At the ωB97M-V//ωB97X-D3(BJ) level, gaseous CrO(OH)(OtBu) (name: (tert-butoxo)(hydroxo)oxochromium) (remark: not checked against measurements) shows an EA (adiabatic) of 1.79 eV.

At the PBEsol ΔSCF on r2SCAN+rVV10 geometries level, a surface Al atom (bonded to 10 Al, and to Zn of the adsorbate; 2.3 Å below the adsorbate-free surface's top heavy atom) beside the adsorbed product of the step ZnEt* → Zn* + Et* (earlier: ZnEt2 dissociates at its bond to Et) on clean Al(111) surface (surface concentration Γ = 0.91 nm⁻²) (remark: its lab check passed, but had no case like this; the product may have lower forms) shows an E$_B$(Al 2p3/2) (E$_F$ = 0, calibrated to one experimental line) of 72.63 eV and a XPS chemical shift of Al 2p3/2 from the substrate component of -0.01 eV.